DFT results

Task: estimate the SG4 result for monoclinic ordered Hf2.5Zr1.5PtCu (space group No. 8).
Answer: computed band gap 0.00 eV

Task: estimate the HSE06 hybrid DFT result for V6WFe (space group Amm2) (+1% biaxial strain in the (001) plane).
Answer: computed band gap 0.00 eV